DFT results

Within PET-OMAD-S (machine-learned potential), CsYS2 in R-3m is found to have an average volume per atom of 27.9 Å3/atom.